Task: estimate the GGA-PBEsol result for Ti₂CoSi₂ (P4/mbm, tetragonal).
Answer: volume 13 Å³/atom

Task: estimate the SevenNet-l3i5 (machine-learned potential) result for In₃Rh₃Nb₃LiNa₂ (Imm2, orthorhombic) (remark: doubtful: it relaxed to a cell whose proportions differ from the given one's by over 8%).
Answer: volume 17 Å³/atom